As measured, CaWO4 (I41/a) has a linear thermal expansion coefficient of 14.1 10⁻⁶/K (scheelite, polycrystal, 298 to 1123 K, dilatometry) and a Grüneisen parameter of 1.177 (tetragonal, 293 K, Hill average of measured adiabatic single-crystal elastic constants).
Task: estimate the PBEsol, quasi-harmonic to first order result for scheelite CaWO4.
Answer: orientationally averaged linear TEC α at T = 300 K (GGA-PBEsol) 13.0 ppm/K, average αL (PBEsol, 300–1000 K) 14.3 ppm/K, thermodynamic Gruneisen parameter γth from PBEsol at T = 300 K 1.25 and PBEsol thermal pressure coefficient at 300 K 3.05 MPa/K

Task: estimate the PBEsol, quasi-harmonic to first order result for La3ScO (Pm-3m).
Answer: orientationally averaged linear TEC α at T = 300 K (GGA-PBEsol) 10.1 ppm/K, average αL (PBEsol, 300–1000 K) 11.0 ppm/K, thermodynamic Gruneisen parameter γth from PBEsol at T = 300 K 1.17 and PBEsol thermal pressure coefficient at 300 K 1.83 MPa/K

When AuZn (Pm-3m) is measured, the linear thermal expansion coefficient is 16.4 10⁻⁶/K (293 K).
Q: What does PBEsol, quasi-harmonic to first order give for β′-AuZn?
A: The orientationally averaged linear TEC α at T = 300 K (GGA-PBEsol) is 23.4 ppm/K and the thermodynamic Gruneisen parameter γth from PBEsol at T = 300 K is 3.70.

Q: What does PBEsol, quasi-harmonic to first order give for NaAuSn (Pnma)?
A: The orientationally averaged linear TEC α at T = 300 K (GGA-PBEsol) is 19.9 ppm/K, the thermodynamic Gruneisen parameter γth from PBEsol at T = 300 K is 1.59 and the PBEsol thermal pressure coefficient at 300 K is 2.79 MPa/K.

Q: What does PBEsol, quasi-harmonic to first order give for LuScNi2B8 (Amm2)?
A: The orientationally averaged linear TEC α at T = 300 K (GGA-PBEsol) is 7.5 ppm/K, the average αL (PBEsol, 300–1000 K) is 9.5 ppm/K, the thermodynamic Gruneisen parameter γth from PBEsol at T = 300 K is 1.51 and the PBEsol thermal pressure coefficient at 300 K is 4.70 MPa/K.

Task: estimate the PBEsol, quasi-harmonic to first order result for Sc4Re5Al3 (P-6m2).
Answer: orientationally averaged linear TEC α at T = 300 K (GGA-PBEsol) 6.7 ppm/K, average αL (PBEsol, 300–1000 K) 7.1 ppm/K, thermodynamic Gruneisen parameter γth from PBEsol at T = 300 K 1.39 and PBEsol thermal pressure coefficient at 300 K 3.18 MPa/K

Task: estimate the PBEsol, quasi-harmonic to first order result for Fe4AlB4 (Immm).
Answer: orientationally averaged linear TEC α at T = 300 K (GGA-PBEsol) 6.3 ppm/K, average αL (PBEsol, 300–1000 K) 7.9 ppm/K, thermodynamic Gruneisen parameter γth from PBEsol at T = 300 K 1.23 and PBEsol thermal pressure coefficient at 300 K 4.52 MPa/K

Q: What does PBEsol, quasi-harmonic to first order give for Sc2Ni4PbSn (P4/mmm)?
A: The orientationally averaged linear TEC α at T = 300 K (GGA-PBEsol) is 15.5 ppm/K, the average αL (PBEsol, 300–1000 K) is 16.1 ppm/K and the thermodynamic Gruneisen parameter γth from PBEsol at T = 300 K is 2.33.

Task: estimate the PBEsol, quasi-harmonic to first order result for filled skutterudite LaOs4Sb12.
Answer: orientationally averaged linear TEC α at T = 300 K (GGA-PBEsol) 8.2 ppm/K, average αL (PBEsol, 300–1000 K) 8.5 ppm/K, thermodynamic Gruneisen parameter γth from PBEsol at T = 300 K 1.61 and PBEsol thermal pressure coefficient at 300 K 2.72 MPa/K

Task: estimate the PBEsol, quasi-harmonic to first order result for PdPtBe (P4/mmm).
Answer: orientationally averaged linear TEC α at T = 300 K (GGA-PBEsol) 9.9 ppm/K, average αL (PBEsol, 300–1000 K) 10.8 ppm/K, thermodynamic Gruneisen parameter γth from PBEsol at T = 300 K 2.11 and PBEsol thermal pressure coefficient at 300 K 6.33 MPa/K

Task: estimate the PBEsol, quasi-harmonic to first order result for ThPaC2 (R-3m).
Answer: orientationally averaged linear TEC α at T = 300 K (GGA-PBEsol) 6.1 ppm/K, average αL (PBEsol, 300–1000 K) 6.7 ppm/K, thermodynamic Gruneisen parameter γth from PBEsol at T = 300 K 1.29 and PBEsol thermal pressure coefficient at 300 K 2.84 MPa/K

Q: What does PBEsol, quasi-harmonic to first order give for MoH2 (P63mc)?
A: The orientationally averaged linear TEC α at T = 300 K (GGA-PBEsol) is 5.3 ppm/K, the average αL (PBEsol, 300–1000 K) is 8.2 ppm/K and the thermodynamic Gruneisen parameter γth from PBEsol at T = 300 K is 1.27.

Q: What does PBEsol, quasi-harmonic to first order give for BaSr3 (Pm-3m)?
A: The orientationally averaged linear TEC α at T = 300 K (GGA-PBEsol) is 20.3 ppm/K, the thermodynamic Gruneisen parameter γth from PBEsol at T = 300 K is 0.88 and the PBEsol thermal pressure coefficient at 300 K is 0.69 MPa/K.

Task: estimate the PBEsol, quasi-harmonic to first order result for LuAlB4 (Cmmm).
Answer: orientationally averaged linear TEC α at T = 300 K (GGA-PBEsol) 7.3 ppm/K, average αL (PBEsol, 300–1000 K) 9.4 ppm/K, thermodynamic Gruneisen parameter γth from PBEsol at T = 300 K 1.42 and PBEsol thermal pressure coefficient at 300 K 3.92 MPa/K

Q: What does PBEsol, quasi-harmonic to first order give for Hf3B2N2 (R-3m)?
A: The orientationally averaged linear TEC α at T = 300 K (GGA-PBEsol) is 5.9 ppm/K, the average αL (PBEsol, 300–1000 K) is 7.3 ppm/K and the thermodynamic Gruneisen parameter γth from PBEsol at T = 300 K is 1.66.

Q: What does PBEsol, quasi-harmonic to first order give for PaAs2 (P4/nmm)?
A: The orientationally averaged linear TEC α at T = 300 K (GGA-PBEsol) is 9.3 ppm/K, the average αL (PBEsol, 300–1000 K) is 9.8 ppm/K and the thermodynamic Gruneisen parameter γth from PBEsol at T = 300 K is 1.69.